Calculated properties

| Crystal | Symmetry | System | Method | Ionization potential [eV] |
|---|---|---|---|---|
| juangodoyite Na$_2$Cu(CO$_3$)$_2$ (102) | P2$_1$/c | NaO-terminated, with O beneath, from the bulk band edges | DFT-HSE06 | 7.28 |
| orthorhombic Na$_3$POS$_3$ (100) | Cmc2$_1$ | Na-terminated, with S beneath, from the bulk band edges | DFT-HSE06 | 5.98 |
| triclinic Ba$_3$P$_4$O$_{13}$ (2$\bar{1}$0) | P$\bar{1}$ | O-terminated, with O (out of 3 O), 2 O (out of 3 O) and 3 O beneath, from the bulk band edges | DFT-r2SCAN | 8.00 |
| monoclinic Ba$_3$Sb$_4$O (001) | P2$_1$/c | Ba-terminated, with Ba and Sb beneath, from the bulk band edges | r2SCAN+rVV10 | 2.60 |
| orthorhombic Li$_5$NBr$_2$ (100) | Immm | Li$_5$NBr$_2$-terminated, with Li$_5$NBr$_2$ beneath, from the bulk band edges | DFT-HSE06 | 4.87 |
| monoclinic Sr$_6$Mg$_7$H$_{26}$ (001) | C2/m | terminated by 2 H, with 2 Mg beneath, from the bulk band edges | DFT-r2SCAN | 5.45 |
| Sc2Si9B36C | Cm | (20-1) surface, ending in half a plane of Sc over Si3B3C, from the bulk band edges | DFT-r2SCAN | 5.13 |
| monoclinic CsNb(PO$_4$)$_2$ (001) | C2/m | terminated by half a plane of Cs, with O beneath, from the bulk band edges | DFT-r2SCAN | 5.82 |
| orthorhombic Al$_4$SnO$_7$ (110) | Pmn2$_1$ | Al-terminated, with O beneath, from the bulk band edges | DFT-r2SCAN | 7.08 |
| Al2GeO4F2 | Pnma | (100) surface, ending in 2 O over O, from the bulk band edges | DFT-HSE06 | 10.55 |
| orthorhombic AgAlTeSe (110) | I2$_1$2$_1$2$_1$ | Se-terminated, with AgAl beneath, from the bulk band edges | DFT-HSE06 | 6.08 |
| monoclinic GaAl$_3$N$_4$ (011) | Pm | Al$_2$N$_2$-terminated, with GaAlN$_2$ beneath, from the bulk band edges | DFT-r2SCAN | 6.16 |